Simulation summary

Calculations on MgZnO2 (Pmc21) with Mo on 12.5% of the Mg sites (2.6×10²¹ cm⁻³) (ordered alloy, periodic array of neutral dopants, at the undoped r2SCAN lattice, site symmetry 1, no spin-orbit coupling) with LAK on r2SCAN geometries (remark: not checked against measurements; the host is distorted throughout the cell; another form is close in energy, and other methods may prefer it) yield a mean energy of the majority-spin Mo d level in the conduction band (above the valence band edge) of 4.42 eV, a bottom of the majority-spin Mo d level in the conduction band (above the valence band edge) of 3.71 eV, a top of the majority-spin Mo d level in the conduction band (above the valence band edge) of 6.07 eV, a filling of the majority-spin Mo d level in the conduction band of 0.0 % and a share on Mo of the majority-spin Mo d level in the conduction band of 58 %.